DFT results

At the DFT (PBEsol) level, MgLa2SiSe6 (space group R-3) shows a directionally averaged hole effective mass (harmonic mean) of 0.445 m_e.

According to DFT (PBEsol), L12 HfPt3 (space group Pm-3m) has a bulk modulus of 262 GPa.

At the PET-OMAD-S (machine-learned potential) level, rhombohedral Hg2 S1 Te3 Zn2 (space group R3m) shows a V/N of 28.9 A^3/atom.

According to PBEsol+DMFT, Heusler MnCo2Si (space group Fm-3m) (-2% biaxial strain in the (111) plane) has a highest long-lived on-site d-electron moment in the paramagnetic (PM) phase of 3.212 Bohr magnetons and a largest instantaneous d-shell moment m_inst of 3.428 Bohr magnetons.

According to r2SCAN meta-GGA, cubic C6 Co1 Cs2 N6 Na1 (space group Fm-3m) (+2.4% (001) biaxial strain) has a calculated VBM–CBM gap of 4.72 eV.

According to DFT (PBEsol), tetragonal Al1 La1 O1 (space group P4/nmm) (+2% (001) biaxial strain) has a V/N of 22.5 A^3/atom.

At the DFT (PBEsol) level, Ga2Sb2Se3Te3 (space group Imm2) (on the lattice of Sc2Sb2Se3Te3) shows a DOS near EF (about ±0.2 eV) of 0.514 states/eV per atom.

According to DFT (PBEsol), tetragonal Ge1 La1 Sb1 Zn2 (space group P4/nmm) has a V/N of 21.7 A^3/atom.